At the ωB97M-V//ωB97X-D3(BJ) level, the gas-phase protolysis HfI4 + H2O2 → Hf(OOH)I3 + HI (remark: this method missed its lab check on transition metals' reaction enthalpies) shows a ΔH of reaction at 298 K of -21.1 kJ/mol, a Gibbs free energy of reaction at 100 °C and 1 bar of -23.5 kJ/mol, a Gibbs free energy of reaction at 200 °C and 1 bar of -24.5 kJ/mol, a Gibbs free energy of reaction at 300 °C and 1 bar of -25.8 kJ/mol and a Gibbs free energy of reaction at 400 °C and 1 bar of -27.2 kJ/mol.
According to PBE0-D3(BJ)//ωB97X-D3(BJ), the gas-phase reaction of Co(CH$_2$CHCH$_2$)(CO)$_3$ with HN(CH$_3$)$_2$ to form Co(N(CH$_3$)$_2$)(CO)$_3$ by proton transfer and CH$_3$CHCH$_2$ elimination (remark: the same calculation in ωB97M-V missed its lab check on transition metals' reaction enthalpies; a ground state's spin is unsure) has a ΔH of reaction at 298 K of 55.4 kJ/mol.
At the r2SCAN-D4//ωB97X-D3(BJ) level, the gas-phase ligand-exchange reaction WH$_2$(O)Cl$_2$ + BH$_3$ → WH$_3$(O)Cl + BH$_2$Cl (remark: not checked against measurements) shows a ΔH of reaction at 298 K of 8.4 kJ/mol.
At the CCSD(T)//ωB97X-D3(BJ) level, the gas-phase ligand-exchange reaction TiH$_2$Cl$_2$ + SiH$_4$ → TiH$_3$Cl + SiH$_3$Cl (remark: not checked against measurements) shows a ΔH of reaction at 298 K of 130.6 kJ/mol.
At the CCSD(T)//ωB97X-D3(BJ) level, the gas-phase conversion of Ga(CH$_3$)$_3$ to Ga(CH$_3$CH$_2$O)(CH$_3$)$_2$ via protonolysis by CH$_3$CH$_2$OH with release of CH$_4$ shows a ΔH of reaction at 298 K of -91.7 kJ/mol.
According to PW6B95-D3(BJ)//ωB97X-D3(BJ), the gas-phase protolysis Ir(CH2CHCHCH2)Cp + HI → Ir(CH2CHCHCH2)I + CpH (remark: the same calculation in ωB97M-V missed its lab check on transition metals' reaction enthalpies) has a ΔH of reaction at 298 K of 84.1 kJ/mol.
According to PBE0-D3(BJ)//ωB97X-D3(BJ), the gas-phase ligand-exchange reaction HfF$_4$ + BCl$_3$ → HfClF$_3$ + BCl$_2$F (remark: not checked against measurements) has a ΔH of reaction at 298 K of -37.8 kJ/mol.
At the CCSD(T)//ωB97X-D3(BJ) level, the oxidative addition IrCl(CO)$_3$(g) + CH$_4$(g) → IrH(CH$_3$)Cl(CO)$_3$(g) (remark: the same calculation in ωB97M-V missed its lab check on transition metals' reaction enthalpies) shows a ΔH of reaction at 298 K of 42.1 kJ/mol.